Formula, Space group, System, Theory, Remark, Result
InLa4Zn2, "R-3m, No. 166", -, hybrid DFT (HSE06), -, average DOS within approximately ±0.2 eV of the Fermi level 0.846 states/eV per atom
Hf4InMgN2 (11-20), "P-6m2, No. 187", film thickness 6.4 Å, DFT (PBEsol), -, average DOS within approximately ±0.2 eV of the Fermi level 0.630 states/eV per atom
Mg2Ga, P63/mmc, "(0001) surface, 21.6 Å film", vdW-DF2, -, average DOS within approximately ±0.2 eV of the Fermi level 0.406 states/eV per atom
Pt8Sn, "I4/mmm, No. 139", -, r2SCAN+D3(BJ)+SOC, -, average DOS within approximately ±0.2 eV of the Fermi level 0.917 states/eV per atom
Pd8Ta (100), "I4/mmm, No. 139", film thickness 16.5 Å, hybrid DFT (HSE06), -, average DOS within approximately ±0.2 eV of the Fermi level 0.453 states/eV per atom
Mg4RhAu2Ag, R-3m, "(11-20) surface, 6.8 Å film", DFT (r2SCAN), doubtful, average DOS within approximately ±0.2 eV of the Fermi level 0.398 states/eV per atom
La3PdGe3, Imm2, "(010) surface, 10.8 Å film", DFT (PBEsol), -, average DOS within approximately ±0.2 eV of the Fermi level 0.945 states/eV per atom
AuPd2Pt (10-10), "R-3m, No. 166", film thickness 8.0 Å, DFT (PBEsol), -, average DOS within approximately ±0.2 eV of the Fermi level 1.499 states/eV per atom
Al3Au3La, -, "(100)-oriented film, ~9 Å thick, indexed on the ordered crystal's axes, outermost Al replaced by Tl", DFT (PBEsol), -, average DOS within approximately ±0.2 eV of the Fermi level 0.585 states/eV per atom
GaRh2Ta, "P4/mmm, No. 123", -, OFR2, -, average DOS within approximately ±0.2 eV of the Fermi level 0.470 states/eV per atom; ⟨v_F⟩ 6.108 10⁵ m/s
AlCuIrRu (110), "P4mm, No. 99", film thickness 10.1 Å, vdW-DF-cx, -, average DOS within approximately ±0.2 eV of the Fermi level 0.828 states/eV per atom
PtSeTe, "P-3m1, No. 164", "2D slab, 3 ML", DFT (r2SCAN), -, average DOS within approximately ±0.2 eV of the Fermi level 0.285 states/eV per atom
FeMnS2, "P-4m2, No. 115", -, rVV10, "doubtful: the average over energy may be far from the value at the Fermi level itself, and can even change the other way", average DOS within approximately ±0.2 eV of the Fermi level 0.642 states/eV per atom
Fe3Co2Ni, P3m1, "(11-20) surface, 7.3 Å film", DFT (LDA), not the ground state, average DOS within approximately ±0.2 eV of the Fermi level 1.287 states/eV per atom; spin polarization near the Fermi level -44.28 %; highest spin magnetic moment among all atomic sites 2.982 μB
O2Ti5 (001), "C2/c, No. 15", film thickness 8.0 Å, DFT (PBEsol), -, average DOS within approximately ±0.2 eV of the Fermi level 0.888 states/eV per atom
AlInSc, "P-6m2, No. 187", -, DFT (PBEsol), -, average DOS within approximately ±0.2 eV of the Fermi level 0.418 states/eV per atom; ⟨v_F⟩ 4.973 10⁵ m/s
AgInSn3 (001), "C2/m, No. 12", film thickness 11.6 Å, hybrid DFT (HSE06), -, average DOS within approximately ±0.2 eV of the Fermi level 0.337 states/eV per atom
AgSbSn2 (11-20), "R-3m, No. 166", film thickness 8.4 Å, DFT (PBEsol), doubtful, average DOS within approximately ±0.2 eV of the Fermi level 0.492 states/eV per atom
Ti2MoCu, Fm-3m, "(110) surface, 4.3 Å film", HSEsol, -, average DOS within approximately ±0.2 eV of the Fermi level 0.827 states/eV per atom
Sc3Se (001), "Cmcm, No. 63", film thickness 8.5 Å, DFT (PBEsol), -, average DOS within approximately ±0.2 eV of the Fermi level 1.255 states/eV per atom
ordered Mg0.5Zn0.5Ag (110), "Fm-3m, No. 225", film thickness 4.5 Å, hybrid DFT (HSE06), doubtful, average DOS within approximately ±0.2 eV of the Fermi level 0.423 states/eV per atom
Hf2N3Sc2, "C2/m, No. 12", -, hybrid DFT (HSE06), -, average DOS within approximately ±0.2 eV of the Fermi level 0.233 states/eV per atom
AuPd3Sn6 (11-20), "R-3m, No. 166", film thickness 8.8 Å, r2SCAN+SOC, doubtful, average DOS within approximately ±0.2 eV of the Fermi level 0.407 states/eV per atom
AlPd4Sc5 (110), "P4/mmm, No. 123", film thickness 9.3 Å, r2SCAN+SOC, -, average DOS within approximately ±0.2 eV of the Fermi level 0.581 states/eV per atom